Computed values

Compound, Space group, System, Theory, Remark, ¹¹⁵In nuclear quadrupole coupling constant [MHz], Integrated spin magnetization in the atom's Voronoi volume [electrons]
bixbyite In₂O₃, Ia3̄, "tellurium atom occupying an oxygen lattice site (TeO), charge +1, spin 1/2, about C1 symmetry, nucleus: In with 6 O at 2.16 to 2.21 Å, 5.2 Å from the atom with the most spin", DD-PBE0 on HSE06 geometries, this charge is never the stable one, 150, 0.003